Within HSE06, YMn₂Pb₂ (space group I4/mmm) (remark: not the ground state) is found to have a lowest optical phonon at the zone centre (negative if imaginary) of 41.43 cm⁻¹.

ordered Mg₀.₄Hg₀.₆S₀.₂Te₀.₈ (space group R3m) was studied in PBEsol, where its lowest optical phonon at the zone centre (negative if imaginary) equals 14.45 cm⁻¹.